Computed values

Task: estimate the revPBE0 result for ordered Cd₀.₄Hg₀.₄Zn₀.₂S (Cm).
Answer: volume 24.9 Å³ per atom

Task: estimate the DFT-r2SCAN result for ordered SrScIn₀.₅Ga₀.₅ (Imma).
Answer: density 4.067 g/cm³, mean distance to the nearest neighbour 3.015 Å, lattice constant a 7.004 Å, lattice constant b 7.030 Å, lattice constant c 14.92 Å and mean distance from In to its 4 nearest neighbours 2.957 Å

Task: estimate the DFT-HSE06 result for Lu₂Mn₃Fe (R3̄m).
Answer: density of states within about 0.2 eV of the Fermi level 0.716 states/eV per atom, spin polarisation near the Fermi level -29.77 % and largest spin moment on one atom 4.246 μB

Q: What does SevenNet-l3i5 (machine-learned potential) give for ordered Mg₀.₅Cd₀.₅SnBi₂ (I4̄)?
A: The formation energy is 0.05 eV per atom.

Task: estimate the HSE12s result for B5PAs2Sb2 (Imm2).
Answer: mean electron effective mass 0.34 electron masses

Q: What does DFT-PBEsol give for NiIn2 (Fm-3m)?
A: The elastic constant C44 is 37.32 GPa, the Poisson's ratio (Hill average) is 0.311, the longitudinal speed of sound in a polycrystal is 4.209 km/s, the transverse speed of sound in a polycrystal is 2.204 km/s and the elastic Debye temperature is 274.2 K.

Q: What does SevenNet-0+D3(BJ) (machine-learned potential) give for SrSnSeO₆ (P312)?
A: The formation energy is -1.69 eV per atom.

Q: What does r2SCAN+rVV10 give for nickel phosphorus triselenide (C2/m) (remark: not the ground state)?
A: The lowest optical phonon at the zone centre (negative if imaginary) is 80.36 cm⁻¹.